- ScInAl2O6 (scandium indium aluminum oxide) in Cm, No. 8: GGA-PBEsol density 4.457 g/cm³, average distance from each atom to its closest neighbor 1.836 Å, a-axis length 12.73 Å, unit-cell parameter b 3.144 Å, unit-cell parameter c 5.886 Å, conventional unit-cell parameter β 101.7 deg
- NaAg3Ta2Sb2O12 in R3: GGA-PBE density 7.745 g/cm³, average distance from each atom to its closest neighbor 2.084 Å, a-axis length 5.552 Å, unit-cell parameter c 27.57 Å, average distance between Ag and its 3 nearest neighbours 2.405 Å, average distance between Na and its 3 nearest neighbours 2.407 Å
- InGa3Al2As2N4 in Cm: GGA-PBE density 5.277 g/cm³, average distance from each atom to its closest neighbor 2.052 Å, a-axis length 18.36 Å, unit-cell parameter b 3.421 Å, unit-cell parameter c 5.858 Å, conventional unit-cell parameter β 92.77 deg
- Sc2Ge2Sb2Te3Se5 in Pm: rev-vdW-DF2 density 5.571 g/cm³, average distance from each atom to its closest neighbor 2.739 Å, a-axis length 6.905 Å, unit-cell parameter b 4.014 Å, unit-cell parameter c 13.75 Å, conventional unit-cell parameter β 100.8 deg
- InGa2AlO6 (indium gallium aluminum oxide) in R3, No. 146: GGA-PBEsol density 6.232 g/cm³, average distance from each atom to its closest neighbor 1.934 Å, a-axis length 5.084 Å, unit-cell parameter c 13.47 Å, average distance between Ga and its 6 nearest neighbours 2.011 Å, average distance between In and its 6 nearest neighbours 2.175 Å
- LaBiAl2O6 (lanthanum bismuth aluminum oxide) in I-42m, No. 121: GGA-PBE density 7.461 g/cm³, average distance from each atom to its closest neighbor 2.037 Å, a-axis length 5.371 Å, unit-cell parameter c 7.683 Å, average distance between La and its 12 nearest neighbours 2.703 Å, average distance between Bi and its 12 nearest neighbours 2.701 Å
- Ga8Te4Se3S in P3m1, No. 156: PBE+D3(BJ) density 5.172 g/cm³, average distance from each atom to its closest neighbor 2.504 Å, a-axis length 3.913 Å, unit-cell parameter c 32.37 Å, average distance between Se and its 3 nearest neighbours 2.519 Å, average distance between S and its 3 nearest neighbours 2.441 Å
- Mg3STe2 in C2/m, No. 12: r²SCAN density 4.278 g/cm³, average distance from each atom to its closest neighbor 2.778 Å, a-axis length 20.95 Å, unit-cell parameter b 4.037 Å, unit-cell parameter c 7.007 Å, conventional unit-cell parameter β 109.4 deg
- Li4Ge4Ta3NbO20 in Pm: GGA-PBE density 5.245 g/cm³, average distance from each atom to its closest neighbor 1.820 Å, a-axis length 7.652 Å, unit-cell parameter b 6.788 Å, unit-cell parameter c 7.765 Å, conventional unit-cell parameter β 90.00 deg
- W2S3O3 in Fmmm: r²SCAN density 5.648 g/cm³, average distance from each atom to its closest neighbor 2.068 Å, a-axis length 7.556 Å, unit-cell parameter b 8.470 Å, unit-cell parameter c 9.405 Å, average distance between O and its 2 nearest neighbours 1.910 Å
- ordered Hf0.5Ti0.5O2 in Pmmm, No. 47: r²SCAN density 7.002 g/cm³, average distance from each atom to its closest neighbor 2.001 Å, a-axis length 3.098 Å, unit-cell parameter b 6.649 Å, unit-cell parameter c 6.685 Å, average distance between Hf and its 6 nearest neighbours 2.050 Å; vs experimental value: Hf0.5Ti0.5O2 (Pbcn): density = 7.21 g/cm³
- Ag2TlInI4 (silver thallium indium iodide) in I422, No. 97: GGA-PBEsol density 6.851 g/cm³, average distance from each atom to its closest neighbor 3.004 Å, a-axis length 8.201 Å, unit-cell parameter c 7.515 Å, average distance between Tl and its 14 nearest neighbours 3.734 Å, average distance between In and its 14 nearest neighbours 3.734 Å
- Zr2Pt2Si3Ge in Pm, No. 6: GGA-PBE density 9.103 g/cm³, average distance from each atom to its closest neighbor 2.570 Å, a-axis length 5.481 Å, unit-cell parameter b 4.060 Å, unit-cell parameter c 5.986 Å, conventional unit-cell parameter β 92.53 deg
- ordered Hf0.5Ti0.5H in Pm, No. 6: GGA-PBE density 8.389 g/cm³, average distance from each atom to its closest neighbor 1.913 Å, a-axis length 5.646 Å, unit-cell parameter b 3.115 Å, unit-cell parameter c 7.733 Å, conventional unit-cell parameter β 94.41 deg
- ordered Ge0.5Sn2.5N4 in Pm, No. 6: GGA-PBEsol density 5.906 g/cm³, average distance from each atom to its closest neighbor 1.979 Å, a-axis length 8.564 Å, unit-cell parameter b 3.371 Å, unit-cell parameter c 8.683 Å, conventional unit-cell parameter β 119.2 deg
- intermetallic La3AgAu3Sn4 in Cm, No. 8: GGA-PBEsol density 9.908 g/cm³, average distance from each atom to its closest neighbor 2.884 Å, a-axis length 17.17 Å, unit-cell parameter b 4.679 Å, unit-cell parameter c 7.337 Å, conventional unit-cell parameter β 115.2 deg